Simulation summary

hybrid DFT (HSE06) gives vanadium substituting for C in 3C-SiC (F-43m, no. 216) a nearest-neighbour V–C distance, charge state 0 of 2.16 Å and a displacement of V from the lattice site in charge state 0 of 1.30 Å.